First-principles data

transition-state theory on r²SCAN+rVV10 run on vitreous GeSe, reaction Ge-Se + CH3OH → Ge-OCH3 + H-Se of one molecule with one Ge-Se bond, one representative reaction site, 2.42 Å bond, target Ge linked to 3 Se and 1 Ge, leaving-group Se linked to 2 Ge at 93° to that bond (remark: not checked against measurements; a learned potential made the glass; leaves out any barrier to the bond's final parting; a higher saddle may lie on the way; no tunnelling or back reaction) finished: pre-exponential factor including the ZPE term at 900 °C (log10 of the value in s⁻¹) = 13.9
rev-vdW-DF2 run on CHOH on MeCp-covered Rh(111) (MeCp coverage 1.9 nm⁻²), surface cell area 1.57 nm² (remark: this method missed its lab check on clean surfaces) finished: reaction energy to form it from the gases CH4, H2O and H2 = 1.21 eV
PBEsol ΔSCF on r²SCAN+rVV10 geometries run on (2×2) phase of fcc-site O on Pt(111) at 1/4 ML coverage, C atom (in C9H15Pt; bonded to 2 H and C, and to Pt of the surface) of the adsorbed product of the step Pt(MeCp)Me3 → C9H15Pt* + H* (Pt(MeCp)Me3 dissociates at a C-H bond of the ring's methyl), at a coverage of 0.94/nm² (remark: its lab check passed, but had no case like this; the program warned about the relaxation's electronic state; the product may have lower forms) finished: E_B(C 1s) (E_F = 0, calibrated to one experimental line) = 283.66 eV
optB86b-vdW on r²SCAN geometries run on nickel silicide (NiSi2) in No. 225, In hopping between interstitial positions (remark: not checked against measurements) finished: 3D migration barrier = 1.90 eV, dissolution energy of In at the rate-limiting saddle point (reference: bulk indium) = 6.53 eV
PBEsol ΔSCF on HSE06 geometries run on Hf0.5Zr0.5O2-on-SiO2 dielectric stack on the (001) surface of silicon, O atom (bonded to 2 Si at 1.63 to 1.65 Å with an angle of 166°; 4.7 Å from the defect's centre; 2.6 Å into the amorphous SiO2 from the Si/SiO2 interface at the channel's lower face) at an O vacancy (charge 0; 0.9 Å into the amorphous Hf0.5Zr0.5O2 from the SiO2/Hf0.5Zr0.5O2 interface nearest the channel's lower face) in a stack (remark: atoms' shifts narrowly missed their lab check; one small model of the interface) finished: ΔBE of O 1s (reference: mean line inside the a-SiO2 on top of the channel, defect absent) = -0.05 eV, ΔE_IS(O 1s) relative to the mean line in defect-free amorphous SiO2 on the channel's upper face = 0.15 eV, final-state contribution to the O 1s core-level shift, referenced to the mean line in the defect-free amorphous SiO2 on the channel's upper face = -0.20 eV
LAK on r²SCAN geometries run on amorphous Ga-Zn-O with Ga:Zn = 2:1, Ga atom (bonded to 5 O; to 4 O without the defect; 2.65 Å from the defect) at interstitial H (charge -1; as a hydroxyl; nearest metals Ga at 2.4 Å, Ga at 2.4 Å, Ga at 2.6 Å, Ga at 2.9 Å and Ga at 3.0 Å) (remark: such values missed their lab check; a learned potential made the glass; metals trap two of the electrons; includes a lasting rearrangement of the glass; the sign means little, as η is near 1) finished: ⁷¹Ga quadrupolar coupling constant C_Q = -5.5 MHz
HSE06 on r²SCAN geometries run on Zr dissolved interstitially in a-SiCN:H with 39% H, mean over the most stable site of each cell (remark: not checked against measurements; the glass is a bond-switching model) finished: (2+/3+) defect level above the top of the valence band = 0.12 eV, (+/2+) defect level above the top of the valence band = 1.27 eV, (0/+) defect level above the top of the valence band = 1.83 eV
ωB97M-V//r²SCAN+rVV10 run on HfF4(-111), reaction Hf* + 4 F* + 3 Hacac(g) → Hf vacancy + HfF(acac)3(g) + 3 HF(g) at a top Hf atom (originally bonded to 6 F), 1.78 nm² cell (remark: r2SCAN+rVV10 missed its lab check on which materials etch) finished: overall reaction energy per atom removed = 2.39 eV
LAK on r²SCAN geometries run on amorphous In-Zn-O with In:Zn = 1:2, O atom (bonded to 1 In and 3 Zn; 3.19 Å from the defect) at interstitial H (charge -1; as a hydroxyl; nearest metals Zn at 2.4 Å, Zn at 2.5 Å, In at 2.9 Å, Zn at 3.0 Å and In at 3.1 Å) (remark: such values missed their lab check; a learned potential made the glass; it may ionize in a larger cell; metals trap two of the electrons, and in HSE06 such forms are almost never as stable as charge +1; includes a lasting rearrangement of the glass) finished: ¹⁷O quadrupole coupling C_Q (eQV_zz/h) = -2.54 MHz
harmonic transition-state theory on r²SCAN+rVV10//rev-vdW-DF2 run on dissociation of adsorbed CH3CH2I into adsorbed CH2CH2I and H on (CH3)3CN-precovered Mo(110) (2.9 (CH3)3CN per nm²), surface cell area 1.75 nm² (remark: the same calculation in rev-vdW-DF2 missed its lab check on clean surfaces' barriers; the barrier may be too high, as the path starts above the reactants' lowest state; the path may rise further; only an estimate, as no saddle converged; further bonds break past the saddle) finished: log10 of the forward rate constant in s⁻¹ at 200 °C = 4.5, log10 of the forward rate constant in s⁻¹ at 300 °C = 5.8, log10 of the forward rate constant in s⁻¹ at 400 °C = 6.7
ωB97X-D3(BJ) run on gas-phase abstraction W((CH3)3CN)2(N(CH3)2)2 + CH3 → W((CH3)3CN)2(CH3NCH2)(N(CH3)2) + CH4 finished: C–H bond distance (reacting bond, first reactant) = 1.10 Å, Mayer bond order (MBO) of the reactive C–H bond in the first reactant = 0.95, W partial charge in the first reactant (Hirshfeld scheme) = 0.65 e, Hirshfeld partial charge on C at the reaction center of the first reactant = -0.07 e
r2SCAN run on beryllium telluride (BeTe) in No. 216, (111) facet, step-cut slab, t = 19.6 Å, 2D cell parameters 8.01 Å, 8.01 Å and 60°, on one side, Te at 0.12 Å inward of the atom nearest the vacuum (remark: may depend on the slab's thickness) finished: net Bader charge = -1.54 e, minimum Te-Be distance = 2.448 Å